LAK with a full core hole on r²SCAN geometries run on amorphous InGaZnO4 (cooled at 3 K/ps), O atom (neighbours Ga at 1.94 Å (which has 5 O), In at 2.16 Å (5 O), In at 2.16 Å (6 O), Ga at 2.31 Å (5 O)), defect-free, quenched sample 1, 1 eV broadening, energy scale calibrated to ZnO's measured peak (remark: not checked against measurements; a learned potential made the glass) finished: O K-edge XANES peak height (absolute cross section, peak 1 of 3) = 0.80 Mb, σ_peak (O K-edge, 2nd of 3 peaks) = 0.93 Mb, O K-edge XANES intensity at the top of peak 3 of 3 (as a cross section) = 0.37 Mb
r²SCAN with half a core hole run on In-Ga-Zn oxide (amorphous, 2:1:2 metal atomic ratio), O atom (neighbours In at 2.12 Å (which has 5 O), In at 2.16 Å (6 O), In at 2.21 Å (6 O), In at 2.25 Å (7 O)), defect-free, quenched sample 1, 1 eV broadening, energy scale calibrated to ZnO's measured peak (remark: not checked against measurements; a learned potential made the glass) finished: O K-edge XANES peak height (absolute cross section, peak 1 of 3) = 1.38 Mb, σ_peak (O K-edge, 2nd of 3 peaks) = 0.83 Mb, O K-edge XANES intensity at the top of peak 3 of 3 (as a cross section) = 0.50 Mb
LAK with a full core hole on r²SCAN geometries run on In-Ga-Zn oxide (amorphous, 4:1:1 metal atomic ratio), O atom (neighbours Ga at 1.81 Å (which has 4 O), In at 2.18 Å (6 O), In at 2.20 Å (5 O); 2.52 Å from the defect) at an O vacancy (charge +2; the missing O was bonded to 3 In and 1 Ga; nearest metals In at 2.2 Å, Ga at 2.2 Å, In at 2.4 Å, In at 2.7 Å and Zn at 3.0 Å), 1 eV broadening, energy scale calibrated to ZnO's measured peak (remark: not checked against measurements; a learned potential made the glass; includes a lasting rearrangement of the glass) finished: O K-edge XANES peak height (absolute cross section, peak 1 of 3) = 0.85 Mb, σ_peak (O K-edge, 2nd of 3 peaks) = 0.89 Mb, O K-edge XANES intensity at the top of peak 3 of 3 (as a cross section) = 0.34 Mb
LAK with a full core hole on r²SCAN geometries run on In-Ga-Zn oxide (amorphous, 1:3:6 metal atomic ratio), O atom (of a hydroxyl; neighbours Ga at 1.89 Å (which has 4 O), Zn at 2.00 Å (4 O); H at 0.969 Å; 0.97 Å from the defect) at interstitial H (charge +1; as a hydroxyl; nearest metals Ga at 2.4 Å, Zn at 2.4 Å, Ga at 2.6 Å, In at 2.9 Å and Ga at 3.1 Å), 1 eV broadening, energy scale calibrated to ZnO's measured peak (remark: not checked against measurements; a learned potential made the glass) finished: O K-edge XANES peak height (absolute cross section, peak 1 of 2) = 1.25 Mb, σ_peak (O K-edge, 2nd of 2 peaks) = 1.07 Mb
LAK with a full core hole on r²SCAN geometries run on amorphous In-Zn oxide (In:Zn = 1:1), O atom (neighbours Zn at 1.93 Å (which has 4 O), Zn at 1.97 Å (3 O), In at 2.18 Å (5 O), In at 2.34 Å (5 O); 2.77 Å from the defect) at an O vacancy (charge 0; the missing O was bonded to 2 In and 1 Zn; nearest metals Zn at 1.7 Å, In at 1.7 Å, In at 2.1 Å, In at 3.2 Å and In at 3.4 Å), 1 eV broadening, energy scale calibrated to ZnO's measured peak (remark: not checked against measurements; a learned potential made the glass) finished: O K-edge XANES peak height (absolute cross section, peak 1 of 4) = 0.89 Mb, σ_peak (O K-edge, 2nd of 4 peaks) = 0.68 Mb, O K-edge XANES intensity at the top of peak 3 of 4 (as a cross section) = 0.79 Mb, O K-edge XAS peak cross-section (peak 4 of 4) = 0.52 Mb
r²SCAN with a full core hole run on amorphous In-Zn mixed oxide with a molar In-to-Zn ratio of 1:3, O atom (neighbours In at 2.05 Å (which has 4 O), Zn at 2.12 Å (4 O), Zn at 2.14 Å (5 O), Zn at 2.19 Å (5 O); 2.74 Å from the defect) at an O vacancy (charge 0; the missing O was bonded to 1 In and 3 Zn; nearest metals In at 1.7 Å, Zn at 1.8 Å, Zn at 1.9 Å, Zn at 2.3 Å and Zn at 3.4 Å), 1 eV broadening, energy scale calibrated to ZnO's measured peak (remark: not checked against measurements; a learned potential made the glass) finished: O K-edge XANES peak height (absolute cross section, peak 1 of 4) = 0.86 Mb, σ_peak (O K-edge, 2nd of 4 peaks) = 0.86 Mb, O K-edge XANES intensity at the top of peak 3 of 4 (as a cross section) = 0.77 Mb, O K-edge XAS peak cross-section (peak 4 of 4) = 0.34 Mb
r²SCAN with a full core hole run on In-Ga-Zn oxide (amorphous, 5:1:6 metal atomic ratio), O atom (neighbours Zn at 1.96 Å (which has 4 O), In at 2.02 Å (4 O), In at 2.12 Å (5 O)), defect-free, quenched sample 3, 1 eV broadening, energy scale calibrated to ZnO's measured peak (remark: not checked against measurements; a learned potential made the glass) finished: O K-edge XANES peak height (absolute cross section, peak 1 of 4) = 1.02 Mb, σ_peak (O K-edge, 2nd of 4 peaks) = 0.55 Mb, O K-edge XANES intensity at the top of peak 3 of 4 (as a cross section) = 0.64 Mb, O K-edge XAS peak cross-section (peak 4 of 4) = 0.64 Mb
r²SCAN with a full core hole run on In-Ga-Zn oxide (amorphous, 1:3:2 metal atomic ratio), O atom (neighbours Zn at 1.94 Å (which has 4 O), In at 2.05 Å (6 O), Zn at 2.07 Å (6 O), Zn at 2.14 Å (5 O)), defect-free, quenched sample 2, 1 eV broadening, energy scale calibrated to ZnO's measured peak (remark: not checked against measurements; a learned potential made the glass) finished: O K-edge XANES peak height (absolute cross section, peak 1 of 3) = 1.07 Mb, σ_peak (O K-edge, 2nd of 3 peaks) = 0.78 Mb, O K-edge XANES intensity at the top of peak 3 of 3 (as a cross section) = 0.35 Mb
r²SCAN with half a core hole run on In-Ga-Zn oxide (amorphous, 4:2:3 metal atomic ratio), O atom (neighbours Zn at 1.80 Å (which has 3 O), In at 2.07 Å (6 O), In at 2.14 Å (6 O)), defect-free, quenched sample 1, 1 eV broadening, energy scale calibrated to ZnO's measured peak (remark: not checked against measurements; a learned potential made the glass) finished: O K-edge XANES peak height (absolute cross section, peak 1 of 3) = 1.50 Mb, σ_peak (O K-edge, 2nd of 3 peaks) = 0.74 Mb, O K-edge XANES intensity at the top of peak 3 of 3 (as a cross section) = 0.46 Mb
LAK with a full core hole on r²SCAN geometries run on In-Ga-Zn oxide (amorphous, 5:1:3 metal atomic ratio), O atom (neighbours Zn at 1.96 Å (which has 4 O), In at 2.18 Å (6 O), In at 2.19 Å (6 O), In at 2.20 Å (6 O)), defect-free, quenched sample 1, 1 eV broadening, energy scale calibrated to ZnO's measured peak (remark: not checked against measurements; a learned potential made the glass) finished: O K-edge XANES peak height (absolute cross section, peak 1 of 3) = 0.82 Mb, σ_peak (O K-edge, 2nd of 3 peaks) = 0.75 Mb, O K-edge XANES intensity at the top of peak 3 of 3 (as a cross section) = 0.67 Mb
r²SCAN with half a core hole run on amorphous In-Ga mixed oxide with a molar In-to-Ga ratio of 1:1, O atom (of a hydroxyl; neighbours Ga at 1.92 Å (which has 5 O), In at 2.21 Å (6 O), In at 2.52 Å (6 O); H at 0.969 Å; 0.97 Å from the defect) at interstitial H (charge +1; as a hydroxyl; nearest metals Ga at 2.4 Å, In at 2.6 Å, Ga at 2.9 Å, In at 3.0 Å and In at 3.2 Å), 1 eV broadening, energy scale calibrated to ZnO's measured peak (remark: not checked against measurements; a learned potential made the glass) finished: O K-edge XANES peak height (absolute cross section, peak 1 of 3) = 1.29 Mb, σ_peak (O K-edge, 2nd of 3 peaks) = 1.15 Mb, O K-edge XANES intensity at the top of peak 3 of 3 (as a cross section) = 0.52 Mb
r²SCAN with half a core hole run on amorphous In-Ga mixed oxide with a molar In-to-Ga ratio of 3:1, O atom (neighbours Ga at 1.85 Å (which has 4 O), In at 2.12 Å (4 O), In at 2.17 Å (6 O)), defect-free, quenched sample 2, 1 eV broadening, energy scale calibrated to ZnO's measured peak (remark: not checked against measurements; a learned potential made the glass) finished: O K-edge XANES peak height (absolute cross section, peak 1 of 4) = 0.92 Mb, σ_peak (O K-edge, 2nd of 4 peaks) = 1.01 Mb, O K-edge XANES intensity at the top of peak 3 of 4 (as a cross section) = 1.01 Mb, O K-edge XAS peak cross-section (peak 4 of 4) = 0.80 Mb
LAK with a full core hole on r²SCAN geometries run on In-Ga-Zn oxide (amorphous, 3:1:2 metal atomic ratio), O atom (neighbours Ga at 1.87 Å (which has 4 O), Zn at 1.96 Å (4 O), Zn at 2.04 Å (4 O), In at 2.17 Å (5 O)), defect-free, quenched sample 1, 1 eV broadening, energy scale calibrated to ZnO's measured peak (remark: not checked against measurements; a learned potential made the glass) finished: O K-edge XANES peak height (absolute cross section, peak 1 of 2) = 0.95 Mb, σ_peak (O K-edge, 2nd of 2 peaks) = 0.98 Mb
LAK with a full core hole on r²SCAN geometries run on amorphous In-Ga-Zn oxide (In:Ga:Zn = 2:1:1), O atom (neighbours In at 2.07 Å (which has 5 O), In at 2.11 Å (5 O), In at 2.18 Å (6 O)), defect-free, quenched sample 1, 1 eV broadening, energy scale calibrated to ZnO's measured peak (remark: not checked against measurements; a learned potential made the glass) finished: O K-edge XANES peak height (absolute cross section, peak 1 of 3) = 0.86 Mb, σ_peak (O K-edge, 2nd of 3 peaks) = 0.69 Mb, O K-edge XANES intensity at the top of peak 3 of 3 (as a cross section) = 0.70 Mb
r²SCAN with a full core hole run on In-Ga-Zn oxide (amorphous, 3:1:1 metal atomic ratio), O atom (neighbours Zn at 1.92 Å (which has 4 O), Zn at 1.97 Å (5 O), Zn at 1.98 Å (5 O), In at 2.13 Å (6 O)), defect-free, quenched sample 3, rearranged to a lower form, 1 eV broadening, energy scale calibrated to ZnO's measured peak (remark: not checked against measurements; a learned potential made the glass) finished: O K-edge XANES peak height (absolute cross section, peak 1 of 2) = 1.37 Mb, σ_peak (O K-edge, 2nd of 2 peaks) = 0.70 Mb